Si-terminated C54 TiSi2(010) with one adsorbed O atom per cell (cut with its top layer 0.72 Å above the next (Ti) layer, 163 Å² surface cell, with a the shortest axis and c the longest) was studied in r2SCAN (remark: the bare face reconstructs in this cell), where its mean Si-O bond length between added atoms and substrate equals 1.64 Å and its mean Ti-O bond length between added atoms and substrate equals 1.88 Å.
C54 TiSi2(001) under a thin melt-quenched SiO2 layer deposited with about 4 extra O atoms per nm² (layer of 42 atoms per nm², mean of 2 samples, 157 Å² surface cell, with a the shortest axis and c the longest) was studied in r2SCAN (remark: a learned potential made the layer; the bare face reconstructs in this cell), where its mean Si-O bond length between added atoms and substrate equals 1.73 Å and its mean Ti-O bond length between added atoms and substrate equals 2.08 Å.